Computed values

vdW-DF-cx gives GaAlB2N4 (Amm2) (+1% [100] uniaxial strain) (remark: doubtful) a CBM effective mass of 0.49 mₑ.
r²SCAN gives KHF2 (potassium bifluoride) (I4/mcm) a CBM effective mass of 0.57 mₑ.
GGA-PBEsol predicts that Ga2InPAs2 (I-4m2) has a CBM effective mass of 0.03 mₑ.
GGA-PBEsol predicts that MgHg3Zn4S8 (Pm) (+0.75% [100] uniaxial strain) has a CBM effective mass of 0.11 mₑ.
GGA-PBE gives Ba3ZrSn2O9 (Cmmm) a CBM effective mass of 0.27 mₑ.
GLLB-SC gives γ-silicon nitride (Fd-3m) a CBM effective mass of 0.41 mₑ. Experimentally, Si3N4 (amorphous) has an electron mass of 0.5 m_e (film, approximate value).
DFT-LDA predicts that ordered Sn0.1Si0.4Ge0.5 (Cm) has a CBM effective mass of 0.23 mₑ.
GGA-PBE gives AgScSTe (P1) a CBM effective mass of 0.90 mₑ.
GGA-PBE predicts that CsLiTa2O6 (Fm-3m) has a CBM effective mass of 0.41 mₑ.
GGA-PBE gives HfZrO4 (Cmmm) (remark: doubtful) a CBM effective mass of 0.89 mₑ.
GLLB-SC gives Hf3Si3N8 (Pm) a CBM effective mass of 0.59 mₑ.
GGA-PBE predicts that LiNbO3-type lithium tantalate (-2.4% biaxial strain parallel to (0001)) has a CBM effective mass of 1.04 mₑ.